{"compound": "MgCuZn2O4", "space_group": "Cm, No. 8", "method": "MACE-MPA-0 (machine-learned potential)", "bulk elastic modulus [GPa]": 120}